orthorhombic CsCdPdF₅ [No. 74] by r2SCAN → electron effective mass for density of states calculations 3.5 m₀, conduction band effective density of states N_c at 300 K 1.7e+20 per cm³, energy difference between the first and second conduction bands 0.22 eV, hole effective mass m_p* 1.4 m₀, density-of-states mass m_d* for holes 3.5 m₀, N_V (300 K) 1.6e+20 per cm³
tetragonal Y₂NbFeSi₂ [No. 115] by r2SCAN → average partial charge on yttrium by Bader partitioning 1.48 e, average partial charge on niobium by Bader partitioning 0.72 e, average partial charge on iron by Bader partitioning -0.14 e, average partial charge on silicon by Bader partitioning -1.76 e
monoclinic Cs₆Cl₅F [No. 12] by r2SCAN+rVV10 → minimum Cs–F interatomic distance 3.11 Å, minimum Cs–Cl interatomic distance 3.37 Å
orthorhombic La₃Mg₂Ga [No. 65] by r2SCAN → bare plasma frequency ω_pl 2.46 eV, root-mean-square Fermi velocity 2.66 ×10⁵ m/s, product of electrical resistivity ρ and carrier mean free path λ 23.3 ×10⁻¹⁶ Ω m², ħω_p,min 1.96 eV, Drude plasma energy (maximum over directions) 2.73 eV, ρ_0λ along the best axis 18.7 ×10⁻¹⁶ Ω m²